{"formula": "C vacancy with added 2 H near the interface of nitrided SiO2 on the polar faces of 4H-SiC", "case": "3.8 Å into 4H-SiC from interface 1, Si face (0001) of 4H-SiC against nitrided SiO2", "xc": "HSE06", "remark": "one site in one model", "total spin magnetisation in charge state -1 [Bohr magnetons]": 1, "largest atomic Hirshfeld spin population, on Si, charge state -1 [Bohr magnetons]": 0.16}
{"formula": "gas-phase ligand exchange between Nb(CH3)Cl4 and Al(CH3)3 to form Nb(CH3)2Cl3 and Al(CH3)2Cl", "xc": "CCSD(T)//ωB97X-D3(BJ)", "remark": "not checked against measurements", "heat of reaction ΔH at 298 K [kJ mol⁻¹]": -44.8}
{"formula": "4H-SiC", "sg": "P63mc", "case": "Ca on Si's site, 4H polytype, charge 0, spin 1, on the quasi-cubic site of Si, about Cs symmetry, nucleus: Si with 4 C at 1.85 to 1.88 Å, 1.85 Å from the atom with the most spin, mean of 2 alike", "xc": "HSE06", "∫(ρ↑ − ρ↓) dV over the atom's Voronoi cell [electrons]": 0.001, "spin-up minus spin-down s occupation in the atom's PAW sphere [electrons]": -0.003, "site-projected net spin of p character (PAW sphere) [electrons]": -0.009, "d-orbital spin population in the atom's PAW sphere [electrons]": 0.009}
{"formula": "the gas-phase dissociative electron attachment e⁻ + SiF3(iPr-amd) → SiF3 + iPr-amd⁻", "case": "iPr-amd: N,N'-diisopropylacetamidinato", "xc": "r²SCAN-D4//ωB97X-D3(BJ)", "remark": "not checked against measurements", "thermochemical reaction threshold ΔE(0 K) [eV]": 2.68}